Calculated properties

* monoclinic C$_{4}$TaWZr$_{2}$ [P2/m, monoclinic], cell parameters taken from TaWV$_{2}$C$_{4}$: hybrid DFT (HSE06) electronic density of states near the Fermi level (within about 0.2 eV) 0.224 states/eV per atom
* tetragonal Ag$_{2}$CuHf$_{8}$Ni [I4/mmm, tetragonal]: MS-B86bl electronic density of states near the Fermi level (within about 0.4 eV) 0.580 states/eV per atom
* tetragonal AsIn$_{2}$P [I$\bar{4}$2d, tetragonal]: DFT (PBEsol) bulk modulus B 61 GPa
* orthorhombic CaCu$_{2}$ [Imma, orthorhombic]: HISS electronic density of states near the Fermi level (within about 0.2 eV) 0.308 states/eV per atom